First-principles data

Within HSE, monoclinic BaLa$_2$ZrO$_6$ (P2$_1$/c) is found to have a calculated E$_g$ (direct) of 3.821 eV.
InBN2 (P3m1) was studied in r²SCAN, where its lowest optical phonon frequency at Γ (imaginary shown as negative) equals 120.6 cm-1.
Within GGA-PBEsol, rhombohedral ordered Mg$_{0.5}$Cd$_{0.5}$S$_{0.5}$Se$_{0.5}$ (R3m) is found to have a formation energy from the elements of -0.93 eV atom⁻¹.
TiTaNb2N4 (P4/mmm) (at 6 GPa) was studied in optB86b-vdW, where its mean density of states in a window of roughly ±0.2 eV centred on E$_F$ equals 0.465 states/eV per atom.
Within GGA-PBE, L12 Pt3Zn (Pm-3m) (+2% uniaxial strain along [001]) (remark: doubtful) is found to have an average v$_F$ of 4.074 10⁵ m/s.
Within GLLB-SC, trigonal Pb$_3$HfZrTiO$_9$ (P3m1) is found to have a calculated E$_g$ (direct) of 4.617 eV.
orthorhombic SnGe$_2$O$_6$ (C222) was studied in DFT-LDA, where its calculated E$_g$ (direct) equals 2.644 eV.
Within DFT-LDA, monoclinic TiNbAl$_6$ (C2/m) (+1% biaxial strain in the (100) plane) is found to have a longest Ti bond length in the first coordination shell of 2.868 angstrom and an ε$_{zz}$ (z normal to the (100) plane) of -0.390 %.